Simulation summary

Calculations on ZnHfN₂ (Fdd2) with r²SCAN yield a volume per atom of 13.4 Å³/atom.

With HSE, we obtain for Sc₆As₂S (C2/m) (remark: doubtful: it includes the strain energy of another functional's geometry) an E_form of -1.22 eV atom⁻¹.

With GGA-PBEsol, we obtain for Nb₃VCr₂Co₂ (I4mm) an E_form of -0.03 eV atom⁻¹.

With HSEsol, we obtain for Rb₂NaMnO₄(010) (P2₁/m) (d_slab = 11.9 Å) an ionization potential (IP) of 5.18 eV.

With HSE12, we obtain for Li₄Sr₄BiSb₃ (I4mm) a bulk modulus B of 35 GPa.

With r2SCAN+rVV10, we obtain for a neutral missing Ba atom (site 1 of 2) in Ba₃RuCu₂O₉ (P3̄m1) (calculated in a cell of 30 atoms) a near-Fermi-level density of states (DOS, window half-width ≈ 0.4 eV) of 0.518 states/eV per atom, a spin polarization ratio near the Fermi energy of 29.10 %, a net spin magnetisation per cell of 0.942 Bohr magnetons and a highest spin magnetic moment among all atomic sites of 0.347 Bohr magnetons.

Calculations on BaCa₂P₂(101̄1) (P3̄m1) (d_slab = 7.2 Å) with HSE yield a calculated direct band gap of 2.305 eV.

Calculations on Pt₂ZnSi₂(110) (C2/m) (d_slab = 12.4 Å) with optB88-vdW yield a calculated electronic band gap of 0.00 eV.

Calculations on a neutral missing Ni atom in WRhPtNi (I4̄m2) (32-site supercell, all Δμ = 0 relative to the elemental phases) with GGA-PBEsol yield a defect formation enthalpy ΔHf of 1.69 eV.

With HISS, we obtain for RuSeTe(001) (P2₁3) (d_slab = 6.2 Å) a calculated electronic band gap of 2.13 eV.

With TASK, we obtain for an ultrathin sheet of Bi₃SbS₂Te₄ (Pm) (1-layer-thick film) (remark: doubtful) an electron affinity (EA) of 3.89 eV.

With HSE, we obtain for K3ScF6 (C2/m) a me* of 0.59 mₑ.